HSE06 run on Pt2Al3 (space group P-3m1), +1.2% uniaxial strain along [0001] finished: volume = 16.0 Å³ per atom